Calculated properties

With DFT-PBEsol, we obtain for GeSi2C2Sn (space group No. 156) a mean atomic volume of 15.4 Å³/atom.